Simulation summary

MoCrB2 (I41md) by DFT-PBE => unit-cell parameter a 3.030 angstrom, cell parameter along the c axis 16.44 angstrom, D$_{calc}$ 7.462 g/cm³, mean NN distance 2.031 angstrom, min. internuclear distance 1.818 angstrom
trigonal ordered In$_{0.25}$Ga$_{0.75}$Se (P3m1), neutral selenium vacancy (site 4 of 4), 32-atom cell, from the pure elements by PET-OMat-S+D3(BJ) (machine-learned potential) => defect formation enthalpy ΔH$_f$ 3.01 eV
Y2GeI2 (R-3m), sheet, 2 layers by PBE+D3(BJ) => CBM depth below vacuum 4.37 eV
ZnCo$_3$Br$_8$ (zinc cobalt bromide), 2D form by DFT (r2SCAN) (remark: doubtful: the cell and its end members may not have kept one structure) => mixing enthalpy ΔH$_{mix}$ with respect to CoBr$_2$ and ZnBr$_2$ in the same 2D structure 0.332 meV/atom
orthorhombic YbSi (ytterbium silicide) (Cmcm), (001) facet, 5.8 Å film by r2SCAN+rVV10 => E$_{vac}$ − E$_F$ 3.59 eV
Ga2AlN3 (Cm) by DFT (r2SCAN) => unit-cell parameter a 11.62 angstrom, b 3.157 angstrom, cell parameter along the c axis 7.491 angstrom
rock-salt HoBi(001) slab, 6.3 Å film by DFT-PBEsol => maximum spin magnetic moment on a single atom 3.611 Bohr magnetons
A15 V3Sn (Pm-3n) by DFT-PBE (remark: doubtful) => near-Fermi-level density of states (DOS, window half-width ≈ 0.4 eV) 1.224 states/eV per atom
rhombohedral TaAsBr (R3m), 2D form, 4 layers by PBE+rVV10L (remark: doubtful) => E$_{vac}$ − E$_F$ 3.91 eV
hexagonal SrAgAs (strontium silver arsenide) (P6$_3$/mmc), (11$\bar{2}$0) facet, 6.7 Å film by DFT (r2SCAN) => CBM depth below vacuum 3.89 eV
Zn2Al5 (C2/m), neutral Zn-on-Al antisite (next to 10 Al and 2 Zn), 35-atom cell by DFT-PBEsol => near-Fermi-level density of states (DOS, window half-width ≈ 0.4 eV) 0.385 states/eV per atom
orthorhombic Bi$_2$O$_2$BrCl (Imma) by PBE+D3(BJ) => unit-cell parameter a 5.540 angstrom, b 5.547 angstrom, cell parameter along the c axis 15.52 angstrom